DFT results

Crystal	Symmetry	Theory	Remark	Result
La3NSe3	P21/c	r2SCAN+rVV10	-	average Bader volume of La 22.0 Å^3; average Bader volume of N 14.2 Å^3; average Bader volume of Se 34.9 Å^3
PdPtTiZn	I-4m2	DFT (r2SCAN)	metallic, and in good metals electrons carry most of the heat	K/μ 2.77; longitudinal acoustic velocity 4.91 km s⁻¹; transverse sound velocity 2.43 km s⁻¹; average sound velocity 2.72 km s⁻¹; Debye temperature (ΘD) 332 K; glass limit of κ_lat 0.91 W/(m K)
Ti2IrIn	P4/mmm	DFT (r2SCAN)	-	Im ε_inter at ħω = 3 eV 21; Im ε_inter at ħω = 5 eV 14
AuCaSr	Pnma	DFT (r2SCAN)	-	electron occupation of the 5d subshell per gold atom 9.9; centroid of the occupied Au 5d PDOS (EF = 0) -4.75 eV